Simulation summary

crystal & symmetry & case & functional & remark & result \\
\hline
MgCu2-type ZrW$_2$ & - & - & RPBE & −0.06 eV and +0.81 eV on other faces & adsorption energy of C by RPBE 0.19 eV \\
Al1 Cs6 K3 Sb4(10$\bar{1}$2) surface & P6$_3$/mmc, no. 194 & - & RPBE & relaxed again to a volume 15% larger than its try's & adsorption energy of C by RPBE 4.19 eV \\
Nb1 P1(10$\bar{1}$1) surface & P$\bar{6}$m2, no. 187 & - & RPBE & - & adsorption energy of C by RPBE 2.13 eV \\
Zr$_2$AlC MAX phase & - & - & RPBE & - & adsorption energy of C by RPBE 1.57 eV \\
ordered Ga$_{0.2}$Al$_{0.8}$Sb & Imm2, no. 44 & - & RPBE & - & adsorption energy of C by RPBE 3.78 eV \\
La1 Pd3 Se4(110) surface & Pm$\bar{3}$n, no. 223 & - & RPBE & - & adsorption energy of C by RPBE 3.23 eV \\
β-WB & Cmcm & (010) surface, slab: large & RPBE & - & adsorption energy of C by RPBE 1.31 eV; adsorption energy of O by RPBE -0.29 eV; adsorption energy of C less that of O by RPBE 1.59 eV \\
B2 Ni5 Pr1 & Immm, no. 71 & - & RPBE & +1.71 eV on another face & adsorption energy of C by RPBE 2.10 eV \\